First-principles data

r2SCAN run on orthorhombic BaYCuS3 (Cmcm) finished: percent change in lattice parameter a per 1% change in volume = 0.27, percentage b-axis strain at 1% volumetric strain = 0.42, percent change in lattice parameter c per 1% change in volume = 0.31